DFT results

r²SCAN+rVV10 run on orthorhombic MoCoPd3P5 [Pbca] finished: average volume per atom = 15 A^3/atom
r²SCAN+rVV10 run on hexagonal Ti2TaS5 [P6_3/mmc] (remark: the magnetic order is undecided) finished: net spin moment = 0.2 μ_B/atom
DFT (r2SCAN) run on CoInSn2 [Immm] finished: density ρ = 8.00 g/cc, ΔE vs. competing phases = 17 meV per atom, cohesive energy of the solid = 3.40 eV/atom, density of states at the Fermi energy = 0.38 per eV per atom
DFT (r2SCAN) run on NaBiReTcO6 [R3] finished: formation energy from the elements = -1.6 eV/atom
DFT (r2SCAN) run on orthorhombic TlBiO4 [Pmc2_1] finished: net spin moment = 0.0 μ_B/atom
DFT (r2SCAN) run on double perovskite Cs2InSbCl6 finished: average volume per atom = 35 A^3/atom
DFT (r2SCAN) run on triclinic Ga2V5S8 [P-1], no spin finished: average volume per atom = 16 A^3/atom
r²SCAN+rVV10 run on triclinic Pd2Ir2S5 [P1] (remark: the magnetic order is undecided) finished: net spin moment = 0.0 μ_B/atom
DFT (r2SCAN) run on MgSc2S4 [Cmmm] finished: bulk modulus B = 79 GPa
vdW-DF3-opt2 run on hexagonal TiNbSe2 [P6_3/mmc] finished: average volume per atom = 17 A^3/atom
DFT (r2SCAN) run on cubic SrMo2O7 [Pa-3] finished: computed smallest valence-to-conduction band separation at the same k-point = 4.31 eV
DFT (r2SCAN) run on tetragonal Co9Ge4B2 [I-42m] finished: density ρ = 8.73 g/cc, ΔE vs. competing phases = 25 meV per atom, cohesive energy of the solid = 4.80 eV/atom, density of states at the Fermi energy = 0.40 per eV per atom
hybrid DFT (HSE06) run on monoclinic RbTlI2Br2 [C2/c] finished: formation energy from the elements = -0.9 eV/atom
DFT (r2SCAN) run on triclinic TlOsO3 [P1] finished: density ρ = 10.53 g/cc, ΔE vs. competing phases = -9 meV per atom, cohesive energy of the solid = 4.81 eV/atom, density of states at the Fermi energy = 0.08 per eV per atom
r²SCAN+rVV10 run on orthorhombic CuTiO2(TeO3) [P2_12_12_1] finished: net spin moment = 0.0 μ_B/atom
r²SCAN+rVV10 run on tetragonal Cs2TlCuMn2Te4 [P4_2/nnm] finished: net spin moment = 0.0 μ_B/atom
r²SCAN+rVV10 run on monoclinic Cu2CTe3 [C2/m] finished: average volume per atom = 23 A^3/atom
DFT (r2SCAN) run on orthorhombic Sr3Y2P4 [Cmcm] finished: average volume per atom = 29 A^3/atom
DFT (r2SCAN) run on Sr4BiO7 [P21] finished: formation energy from the elements = -2.3 eV/atom
DFT (r2SCAN) run on Ba2AgTaO5 [P21/m] finished: average volume per atom = 17 A^3/atom
r²SCAN+U run on monoclinic CaLaMnTaO6 [P2_1] finished: computed band gap = 3.1 eV
DFT (r2SCAN) run on tetragonal germanium [I4/mmm] finished: net spin moment = 0.0 μ_B/atom
DFT (r2SCAN) run on trigonal Cr2Ge [P-3m1] finished: largest local moment = 3.23 μ_B, magnetic polarization J = 0.00 T, absolute spin polarisation at the Fermi level = 0.00 %, ferromagnetic stabilization energy relative to the lowest competing magnetic order = -426 meV per magnetic atom
DFT (r2SCAN) run on tetragonal ZrReO4 [I4_1md] finished: maximum altermagnetic spin splitting = 0.49 eV, average AM spin splitting = 0.113 eV, energy by which the lowest altermagnetic ordering is favored over its best non-AM competitor = 30.2 meV per magnetic atom
DFT (r2SCAN) run on (0001) hexagonal Mn3Pd surface [P6_3/mmc] finished: WF = 4.5 eV
r²SCAN+rVV10 run on rhombohedral Sn4Sb3 [R-3m] finished: average volume per atom = 29 A^3/atom
r²SCAN+rVV10 run on Hf2MoO7 [P-1] finished: formation energy from the elements = -3.0 eV/atom
the RPA on formation and cohesion (on r²SCAN's orbitals) run on orthorhombic TiMoP2 [Imm2] finished: RPA atomization energy per atom = 5.34 eV/atom
DFT (r2SCAN) run on trigonal InMoN2 [P-3] finished: formation energy from the elements = -0.3 eV/atom
DFT (r2SCAN) run on monoclinic hafnium(IV) nitride [C2/m], no spin finished: computed band gap = 1.3 eV; vs measured: Hf3N4 (cubic Th3P4 type, I-43d): band gap = 1.8 eV (nearly direct; spectroscopy combined with theory, soft X-ray spectroscopy)
DFT (r2SCAN) run on triclinic Ba3ScInN4 [P-1] finished: computed band gap = 1.6 eV
r²SCAN+rVV10 run on rhombohedral HgInSbTe [R3m] finished: formation energy from the elements = -0.1 eV/atom